formula & space group & system & method & remark & true axial stress σt under 25% tensile strain [GPa] \\
\hline
Cu & Fm-3m & in tension along [211], other stresses relaxed & PBEsol & past the first instability in r2SCAN & 14.6 \\